Simulation summary

layered hexagonal (held flat) AlN with Ca on 16.7% of the cation sites and Ta on 8.33% of the cation sites, stress-free, one quasi-random Al36Ca8Ta4N48 cell | r2SCAN+rVV10 (remark: not checked against measurements) | total energy relative to the wurtzite structure: 204.4 meV per formula unit